First-principles data

Compound, Functional, Remark, Result
FeP2 (010) with an AlN (11-20) overlayer, r2SCAN+rVV10, -, work of separation 1.95 J/m²; shortest distance across 1.71 Å; interface dipole -1.30 eV
La(111) on B-ended TiB2(0001) (aluminium diboride structure), r2SCAN+rVV10, -, work of separation 4.33 J/m²; work of adhesion (at most twice the metal's surface energy) 1.70 J/m²; contact angle 0 degrees; spacing 2.27 Å
SmSF (001) with a MgGeAs2 (001) overlayer, r2SCAN+rVV10, -, work of separation 0.70 J/m²; shortest distance across 2.33 Å; interface dipole 0.27 eV
Mo2B (001) with a ZrMo2 (100) overlayer, r2SCAN+rVV10, -, work of separation 5.05 J/m²; shortest distance across 2.57 Å; contact potential -1.48 eV
Sm2O2S (01-11) with an YCu5 (10-10) overlayer, r2SCAN+rVV10, this method failed a lab check: work of separation, work of separation 1.37 J/m²
InSb (100) with a monoclinic MoO2 (010) overlayer, r2SCAN+rVV10, this method failed a lab check: work of separation, work of separation 0.56 J/m²
GeS (100) with a WN (0001) overlayer, r2SCAN+rVV10, this method failed a lab check: work of separation, work of separation 2.82 J/m²
AlInP2 (100) [zincblende (110)] with an A15 W (110) overlayer, r2SCAN+rVV10, this method failed a lab check: work of separation, work of separation 3.47 J/m²
Na3Sb (0001) with a Hf (0001) overlayer, r2SCAN+rVV10, this method failed a lab check: work of separation, work of separation 1.07 J/m²
I-42d AgInTe2(001) on Fm-3m CsF(100), r2SCAN+rVV10, -, work of separation 0.13 J/m²; shortest distance across 2.67 Å; interface dipole 0.71 eV
InGaN2 (010) [wurtzite (10-10)] with a GdNbO4 (010) overlayer, r2SCAN+rVV10, -, work of separation 1.74 J/m²; shortest distance across 2.14 Å; interface dipole 0.00 eV
R-3c GaF3(10-14) on Fm-3m HfO2(110), r2SCAN+rVV10, -, work of separation 2.33 J/m²; shortest distance across 1.89 Å; interface dipole 4.19 eV
Ir (111) on a LaInO3 (100) substrate, r2SCAN+rVV10, this method failed a lab check: a work of adhesion's change between two substrates, work of separation 1.75 J/m²; work of adhesion (at most twice the metal's surface energy) 1.75 J/m²; contact angle 113 degrees
Ta3N5 (023) with a Pt (100) overlayer, r2SCAN+rVV10, this method failed a lab check: work of separation, work of separation 2.49 J/m²
Au (001) on a MoN (10−11) substrate, r2SCAN+rVV10, -, work of separation 2.41 J/m²; work of adhesion (at most twice the metal's surface energy) 2.41 J/m²; contact angle 43 degrees; spacing 2.15 Å
BaNbO3 (100) with a ZrSiS (001) overlayer, r2SCAN+rVV10, -, work of separation 1.25 J/m²; shortest distance across 3.09 Å; contact potential 2.75 eV
Nd2O3 (0001) with a TaAs (103) overlayer, r2SCAN+rVV10, this method failed a lab check: work of separation, work of separation 1.53 J/m²
Si3Ge (112) [diamond structure (110)] with a Ba2MgWO6 (110) overlayer, r2SCAN+rVV10, -, work of separation 1.59 J/m²; shortest distance across 1.75 Å; interface dipole -2.01 eV
Ni3Se2 (10-11) with a LaSb (100) overlayer, r2SCAN+rVV10, -, work of separation 1.03 J/m²; shortest distance across 2.64 Å; contact potential -0.70 eV
CuBS2 (110) with a CaPtO3 (010) overlayer, r2SCAN+rVV10, -, work of separation 0.83 J/m²; shortest distance across 1.43 Å; interface dipole 2.28 eV
Fe (100) with a LaTe (100) overlayer, r2SCAN+rVV10, -, work of separation 1.46 J/m²; shortest distance across 2.41 Å; contact potential -0.91 eV
PrNbO4 (010) with a SnO (001) overlayer, r2SCAN+rVV10, -, work of separation 0.63 J/m²; shortest distance across 3.19 Å; interface dipole -0.22 eV
BaSnO3 (110) with a FeAl6 (001) overlayer, r2SCAN+rVV10, this method failed a lab check: work of separation, work of separation 2.79 J/m²
Pm-3m PrCd(100) on P63mc GaN(11-20), r2SCAN+rVV10, this method failed a lab check: work of separation, work of separation 3.04 J/m²
TaN (10-10) [P-6m2] with a ThSe (100) overlayer, r2SCAN+rVV10, -, work of separation 1.73 J/m²; shortest distance across 2.33 Å; contact potential -2.65 eV
Mo3Ga (111) with a Tl (0001) overlayer, r2SCAN+rVV10, -, work of separation 2.37 J/m²; shortest distance across 2.87 Å; contact potential -0.39 eV
Pnnm CuSe2(101) on R3c Ag3AsS3(11-20), r2SCAN+rVV10, this method failed a lab check: work of separation, work of separation 0.46 J/m²
TaN (10-10) [P-6m2] with a MgAg (100) overlayer, r2SCAN+rVV10, -, work of separation 1.87 J/m²; shortest distance across 2.13 Å; contact potential -1.98 eV
Zn (0001) on a MoSi2 (001) substrate, r2SCAN+rVV10, -, work of separation 1.79 J/m²; work of adhesion (at most twice the metal's surface energy) 1.15 J/m²; contact angle 0 degrees; spacing 2.02 Å
CaF2 (111) with a CaMg2N2 (0001) overlayer, r2SCAN+rVV10, -, work of separation 0.32 J/m²; shortest distance across 2.17 Å; interface dipole 1.04 eV
Mo (110) on a ZnF2 (110) substrate, r2SCAN+rVV10, this method failed a lab check: a work of adhesion's change between two substrates, work of separation 1.17 J/m²; work of adhesion (at most twice the metal's surface energy) 1.17 J/m²; contact angle 131 degrees
GaF3 (11-20) with a BeO (10-10) overlayer, r2SCAN+rVV10, -, work of separation 1.32 J/m²; shortest distance across 1.55 Å; interface dipole -2.84 eV